Simulation summary

PBE gives CsNiCl3-type cesium cadmium bromide(10-10) (6.8 Å thick layer) a mean distance to the nearest neighbour of 2.982 Å, a distance between the film's outermost nuclei of 4.364 Å and a shortest distance between two atoms of 2.785 Å. HSEsol gives trigonal SrGeTeS6 [P312] a calculated smallest direct gap of 0.822 eV. r²SCAN gives the (10-10) surface of TiVC2 [R-3m] (5.2 Å film) a work function of 4.13 eV. WC predicts that NaCl-type tin selenide(110) (18.9 Å thick layer) (remark: doubtful: it includes the strain energy of another functional's geometry) has a surface energy of 0.44 J/m². revTPSS predicts that the (001) surface of rutile SnO2 [P42/mnm] (4.8 Å film) has a calculated smallest direct gap of 0.968 eV. Experimentally, SnO2 (P42/mnm) has a band gap of 3.5 eV (n-type electrode). PBEsol gives a 2D sheet of InSbSeSTe (remark: doubtful) an electron affinity of 5.10 eV. r²SCAN gives monoclinic BiSb3Se3Te3 [Cm] a calculated band gap of 0.27 eV. LDA predicts that a sheet of BN [Fmm2] (4 layers) has a hole mass (harmonic mean over directions) of 0.709 m_e. SevenNet-0 (machine-learned potential) predicts that rhombohedral PtCu [R-3m] has a volume of 14.0 Å³ per atom. r²SCAN predicts that the Zn_Ga defect (site 2 of 3) in rhombohedral Ga5InN6 [R3] (20% Zn-doped) has a lattice constant a of 5.617 Å, a lattice constant c of 15.99 Å, a mean distance from the doped site to its 4 nearest neighbours of 2.002 Å and a change in volume per atom of 0.587 %. PET-OMAD-S (machine-learned potential) predicts that trigonal Ca2SbCl [P3m1] has a lowest optical phonon at the zone centre (negative if imaginary) of 74.14 cm⁻¹. PBE predicts that a neutral Ta-on-Nb antisite in TaNbC2 [P3m1] (36-atom cell) has a density of states within about 0.4 eV of the Fermi level of 0.741 states/eV per atom.